Simulation summary

crystal & space group & system & method & remark & formation energy [eV] \\
\hline
Ag$_{6}$ZnGa$_{5}$ & #12 & neutral antisite Ag on the Ga sublattice (AgGa) (next to 6 Ag and 6 Ga), 36-atom simulation cell, with respect to the elemental phases & HSE06 & doubtful: it includes the strain energy of another functional's geometry & 0.02 \\
Co$_{3}$Ga$_{3}$Ge & #166 & neutral Ge vacancy (VGe), 28-atom simulation cell, with respect to the elemental phases & r²SCAN & - & 1.20 \\
HfPtSe$_{2}$Te$_{2}$ & - & neutral antisite Pt on the Hf sublattice (PtHf) in a sheet, 36-atom simulation cell, with respect to the elemental phases & r2SCAN+SOC & doubtful: it includes the strain energy of another functional's geometry & 2.46 \\
Zr$_{6}$CoSi$_{2}$ & #157 & neutral Si vacancy (VSi), 27-atom simulation cell, with respect to the elemental phases & OFR2 & doubtful: it includes the strain energy of another functional's geometry & 3.59 \\
MnCu3Te4 & P-43m & neutral Mn-on-Te antisite, 32-atom cell, from the pure elements & r²SCAN & - & 1.97 \\
La$_{8}$Ge$_{5}$Te & #82 & neutral Ge vacancy (VGe) (site 2 of 2), 28-atom simulation cell, with respect to the elemental phases & PBEsol & - & 2.74 \\
CdIn2GeO6 & R3 & neutral Ne interstitial, 40-atom cell, from the pure elements & PBEsol & - & 2.26 \\
Zr2PtPdCu2In2 & P-4m2 & neutral In-on-Pd antisite, 32-atom cell, from the pure elements & optB88-vdW & doubtful: it includes the strain energy of another functional's geometry & 2.26 \\
SnGe$_{2}$Si$_{3}$N$_{8}$ & #166 & neutral antisite Ge on the Si sublattice (GeSi), 28-atom simulation cell, with respect to the elemental phases & PET-OMAD-S+D3(BJ) (machine-learned potential) & - & 2.55 \\
TaTi$_{2}$Si$_{3}$ & #10 & neutral Si vacancy (VSi) (next to 4 Si, 4 Ta and 4 Ti), 36-atom simulation cell, with respect to the elemental phases & SG4 & doubtful: it includes the strain energy of another functional's geometry & 2.44 \\
GeSi$_{4}$C$_{2}$ & #8 & neutral interstitial H (H$_{i}$), 42-atom simulation cell, with respect to the elemental phases & r²SCAN & - & 0.49 \\
La$_{2}$IrPt$_{3}$Ga$_{4}$ & #115 & neutral La vacancy (VLa), 30-atom simulation cell, with respect to the elemental phases & r²SCAN & - & 4.41 \\